Calculated properties

CaLa2InN (space group P4/mmm) (at the lattice parameters of SrLa2InN) was studied in DFT-PBEsol, where its bulk resistivity at room temperature equals 91 μΩ cm.
Mo2GeSi3 (space group P4/mmm) was studied in DFT-PBEsol, where its bulk resistivity at room temperature equals 17 μΩ cm.